Crystal, Symmetry, System, Method, E_surf [J/m^2]
K3FeO3(110) slab, #12, "top layer O, then K", r²SCAN+U, 0.47
MgRhF6, R-3, "(0001) surface, ending in half a plane of Mg over 3 F", DFT (r2SCAN), 0.50
C6H12Cl2GeSe2(010) slab, #36, "top layer H, then GeCSe2", r²SCAN+rVV10, 0.12
MgGeP2, I-42d, "(001) surface, ending in half a plane of P over MgGe", DFT (r2SCAN), 0.96
Ba6Bi3O(110) slab, #36, "top layer Ba, then Bi and Ba", r²SCAN+rVV10, 0.45
MnGaSe3(102) slab, #62, "top layer Se, then Se", DFT (r2SCAN), 0.22
K4Na2Si6O15, C2/c, "(10-1) surface, ending in Na over O", DFT (r2SCAN), 0.65
9R-barium manganite(01-12) slab, -, "top layer a half layer of O, then Ba", r²SCAN+U, 1.08
PrNi2P2(103) slab, #139, "top layer Ni, then P", DFT (r2SCAN), 0.95
PdSb2, Pa-3, "(100) surface, ending in Sb over Pd", DFT (r2SCAN), 0.61
LuWO4(010) slab, #13, "top layer 2 O, then Lu", r²SCAN+U, 0.97
In2AlSb3(100) slab, #119, "top layer In2AlSb3, then In2AlSb3", r²SCAN+rVV10, 0.61
RhZn5(103) slab, #71, "top layer RhZn5, then RhZn5", DFT (r2SCAN), 1.13
Ge2MoO6(11-1) slab, #15, "top layer O, then Ge", r²SCAN+U, 0.58
ordered GeSe0.25S0.75(1-12) slab, #2, "top layer SeS, then 2 S", r²SCAN+rVV10, 0.39
WTeO6, R-3, "(10-11) surface, ending in half a plane of Te over O", DFT (r2SCAN), 1.02